formula, case, functional, remark, shortest Rh-Ta distance across the interface [Å]
coincidence interface of Rh(111) with bcc Ta(110), "6:5 lattice match, 19.5° rotation, strains of -0.4% and -2.4% in Ta", DFT-r2SCAN, an idealized interface, 2.46